crystal; symmetry; system; theory; remark; result
C; Fd-3m; Pt migration by the interstitial mechanism, path: the lowest for long-range travel, charge 0; DFT-PBEsol; -; migration energy ΔE_m 4.58 eV
HfN; Fm-3m; Pd migration by the interstitial mechanism; optB86b-vdW on r2SCAN geometries; not checked against measurements; "migration barrier in all three dimensions 1.14 eV; solution energy at the highest saddle point, relative to bulk Pd 9.79 eV; true interstitial energy above the ground-state configuration on a host lattice site 1.08 eV; activation energy for migration as a true interstitial, with no stop on a host atom's site 0.06 eV"
Ni2Al3; P-3m1; K diffusing by the vacancy mechanism, Ni-site substitutional–vacancy pair, vacancy also on the Ni site; optB86b-vdW on r2SCAN geometries; "not checked against measurements; an upper bound; activation energies built on it missed their lab check"; "in-plane migration barrier, (001) plane 3.06 eV; upper-bound activation energy for migration in three dimensions 3.72 eV; peak energy of the highest impurity–vacancy exchange step, measured from the most strongly bound impurity–vacancy pair 2.55 eV"
ScAl; Pm-3m; In diffusing by the vacancy mechanism, Al-site substitutional–vacancy pair, vacancy also on the Al site; optB86b-vdW on r2SCAN geometries; "not checked against measurements; an upper bound; activation energies built on it missed their lab check"; "migration barrier in all three dimensions 2.46 eV; peak energy of the highest impurity–vacancy exchange step, measured from the most strongly bound impurity–vacancy pair 2.36 eV"
TiSi2; Fddd; Co diffusing by the vacancy mechanism, from substitutional Co on the Si sublattice plus an Si vacancy, the most stable pair having Co on an Ti site, lattice parameters a < b < c; RPBE on r2SCAN geometries; "not checked against measurements; an upper bound; activation energies built on it missed their lab check"; "energy barrier for migration parallel to [1-10] 1.02 eV; upper-bound activation energy for migration in three dimensions 1.10 eV; peak energy of the highest impurity–vacancy exchange step, measured from the most strongly bound impurity–vacancy pair 0.85 eV"
WC; P-6m2; Re hopping between interstitial positions; DFT-r2SCAN; not checked against measurements; "in-plane migration barrier, (001) plane 1.88 eV; upper-bound activation energy for migration in three dimensions 3.89 eV; solution energy at the highest saddle point, relative to bulk Re 13.50 eV"
TiB2; P6/mmm; Cd migration by the vacancy mechanism, on Ti's site, paired with a vacancy of Ti; RPBE on r2SCAN geometries; "not checked against measurements; activation energies built on it missed their lab check"; "in-plane migration barrier, (001) plane 5.20 eV; upper-bound activation energy for migration in three dimensions 8.32 eV; peak energy of the highest impurity–vacancy exchange step, measured from the most strongly bound impurity–vacancy pair 1.07 eV"
diffusion of the pair of substitutional Mg and a vacancy on Si sites along the coincidence interface of tetragonal MoSi2(110) with Ti-terminated TiN(111); -; 4:9 lattice match, 0.1° rotation, strains of 0.9% and 0.6% in TiN; DFT-r2SCAN; "this method missed its lab check; an idealized interface"; "barrier height for diffusive migration along [-111] 2.09 eV; migration energy barrier for the in-plane direction perpendicular to [-111] 2.09 eV; minimum migration barrier over directions, relative to the bulk value 1.23 eV"
diffusion of the interstitial Cu along the Σ5 (210)[001] symmetric tilt grain boundary in rock-salt TiN; -; -; RPBE; not checked against measurements; "barrier height for diffusive migration along [001] 0.68 eV; barrier height for diffusive migration along [1-20] 4.22 eV; minimum migration barrier over directions, relative to the bulk value -0.40 eV; migration barrier in the easiest direction minus the bulk's, plus the segregation energy -6.83 eV"
rock-salt TaC; -; N hopping between interstitial positions, path: the lowest for long-range travel; RPBE; not checked against measurements; "migration energy ΔE_m 1.03 eV; migration volume (positive if pressure raises the barrier) -1.1 Å³; strain derivative of the migration barrier for biaxial strain in the (001) plane (tensile positive) 36 meV/%; strain coefficient of the migration energy under uniaxial tension along [100] 15 meV/%"
diffusion of the interstitial B along the (011) twin boundary in MnP-type NiSi; -; -; DFT-PBEsol; not checked against measurements; "barrier height for diffusive migration along [100] 1.02 eV; barrier height for diffusive migration along [01-1] 0.50 eV; minimum migration barrier over directions, relative to the bulk value -0.49 eV; migration barrier in the easiest direction minus the bulk's, plus the segregation energy -0.86 eV"
IrO2; P4_2/mnm; In diffusing by the vacancy mechanism, Ir-site substitutional–vacancy pair, vacancy also on the Ir site; DFT-r2SCAN; "not checked against measurements; activation energies built on it missed their lab check"; "energy barrier for migration parallel to [1-10] 4.83 eV; upper bound on the migration barrier within the (001) plane 4.91 eV; upper-bound activation energy for migration in three dimensions 5.09 eV; peak energy of the highest impurity–vacancy exchange step, measured from the most strongly bound impurity–vacancy pair 2.70 eV"
W; Pm-3n; Ag hopping between interstitial positions; DFT-r2SCAN; "not checked against measurements; activation energies built on it missed their lab check"; migration barrier in all three dimensions 0.41 eV